When In2Al3As3P2 in #160 (-0.5% biaxial strain in the (0001) plane) is calculated with GGA-PBEsol, the E_strained − E_unstrained is 0.563 meV atom⁻¹ and the average in-plane normal stress (+ tensile, − compressive) is -0.761 GPa.
When Pt5InGe in #123 is calculated with r²SCAN, the mean atomic volume is 16.3 Å^3/atom.
We ran GGA-PBEsol on ordered ZrAs0.5P0.5 in #160 (remark: doubtful) and found that its ρ(300 K) is 35.9 μΩ-cm.
We ran HSE on ScAuPtZn in #216 and found that its lowest zone-center optical phonon frequency (negative if imaginary) is 66.37 cm⁻¹.
We ran HSE on MgHgZn2S4 in #160 (-2.4% biaxial strain in the (0001) plane) and found that its (0001) out-of-plane strain is 1.738 %.
We ran SG4 on KRb2TlCl6 in #148 and found that its mean atomic volume is 33.3 Å^3/atom.
When SrCaNI in #164 (-1.5% biaxial strain in the (0001) plane) is calculated with GGA-PBEsol, the ε_s is 15.0.
When TiO in #189 (-2.4% biaxial strain in the (10-10) plane) is calculated with PET-MAD-S 1.6 (machine-learned potential) (remark: without LO-TO splitting), the ω_max(Γ) is 618 cm⁻¹.